DFT results

Q: What does RPBE+U give for the Cuᵢ (q = 0) defect in O2 Si1 (space group C2) (36-atom cell)?
A: The net spin moment of the cell is 0.998 μB and the largest spin moment on one atom is 0.295 μB.